{"compound": "Nb2Mg2O7", "space_group": "#12", "method": "HSE06 hybrid DFT", "lattice constant a [Å]": 6.561, "lattice constant b [Å]": 8.765, "lattice constant c [Å]": 5.272, "density [g/cm³]": 3.881, "mean distance to the nearest neighbour [Å]": 1.879, "β of the conventional cell [°]": 102.1}